Formula; Space group; Case; Functional; Remark; Result
clean (111) surface of palladium; -; "surface Pd atom (bonded to 9 Pd, and to Si of the adsorbate; level with the adsorbate-free surface's top heavy atom) beside reacted SiH4 (split into SiH (on Pd) and 3 × H (on Pd)), coverage 0.95 × 10¹⁴ cm⁻²"; r2SCAN+rVV10; other products may be lower; "shortest Pd–Pd bond 2.67 Å; longest Pd–Pd bond length 2.90 Å; substrate–adsorbate bond distance d(Pd–Si) 2.22 Å"
V₂N; P-31m; Zn diffusing by the vacancy mechanism, on the V sublattice, in a pair with one V vacancy; RPBE on r2SCAN geometries; "not checked against measurements; a structure wasn't relaxed in its final electronic state"; binding energy of the solute–vacancy pair (positive values mean binding) 0.17 eV